{"compound": "Ca₀.₅Sr₀.₅MoO₄", "space_group": "I4₁/a, #88", "system": "random substitutional alloy", "method": "r²SCAN", "volume [Å³ per atom]": 13.8}
{"compound": "α-quartz SiO2", "space_group": "P3221", "system": "As on Si's site next to a vacancy of Si", "method": "r²SCAN", "remark": "As_Si–v_Si(-1) has rearranged away from the named sites; the host may rearrange around As_Si–v_Si(-1)", "transition level above valence band (0/-1) [eV]": 2.38}